{"compound": "RhZn", "space_group": "Pm-3m, no. 221", "system": "(110) facet, 10.5 Å film", "method": "hybrid DFT (HSE06)", "remark": "doubtful: it includes the strain energy of another functional's geometry", "surface energy [J/m²]": 1.80}
{"compound": "Fe₂Ge", "space_group": "P-62m, no. 189", "system": "(10-10) facet, 17.1 Å film", "method": "DFT-PBEsol", "surface energy [J/m²]": 2.12}
{"compound": "CaNbB₄", "space_group": "P6/mmm, no. 191", "system": "(11-20) facet, 4.6 Å film", "method": "r2SCAN+D3(BJ)", "surface energy [J/m²]": 2.87}
{"compound": "Rb₂RhF₆", "space_group": "P-3m1, no. 164", "system": "(11-20) facet, 8.8 Å film", "method": "DFT-PBEsol", "surface energy [J/m²]": 0.30}
{"compound": "Mo₂O₃ (dimolybdenum trioxide)", "space_group": "R-3c, no. 167", "system": "(11-20) facet, 9.3 Å film", "method": "hybrid DFT (HSE06)", "remark": "doubtful: it includes the strain energy of another functional's geometry", "surface energy [J/m²]": 2.13}
{"compound": "Au₂Cu₂Sn₃Bi", "space_group": "P3m1, no. 156", "system": "(11-20) facet, 6.4 Å film", "method": "DFT (LDA)", "remark": "doubtful: it includes the strain energy of another functional's geometry", "surface energy [J/m²]": 1.03}
{"compound": "Y₃Co₂", "space_group": "P-3m1, no. 164", "system": "(10-11) facet, 9.8 Å film", "method": "DFT (r2SCAN)", "surface energy [J/m²]": 1.16}
{"compound": "ZrAuGa", "space_group": "P-6m2, no. 187", "system": "(11-20) facet, 6.5 Å film", "method": "PET-MAD-S 1.6 (machine-learned potential)", "surface energy [J/m²]": 1.80}
{"compound": "Au₃Ag", "space_group": "P6₃/mmc, no. 194", "system": "(0001) facet, 7.2 Å film", "method": "hybrid DFT (HSE06)", "remark": "doubtful: it includes the strain energy of another functional's geometry", "surface energy [J/m²]": 0.76}
{"compound": "CuInSn", "space_group": "P4₂/mmc, no. 131", "system": "(101) facet, 14.6 Å film", "method": "DFT-PBEsol", "surface energy [J/m²]": 0.69}
{"compound": "AgInTe₂ (silver indium ditelluride)", "space_group": "P3m1, no. 156", "system": "(11-20) facet, 4.6 Å film", "method": "DFT-PBEsol", "surface energy [J/m²]": 0.21}
{"compound": "BaPdO₃", "space_group": "C2/m, no. 12", "system": "(010) facet, 11.3 Å film", "method": "r2SCAN+D3(BJ)", "surface energy [J/m²]": 0.98}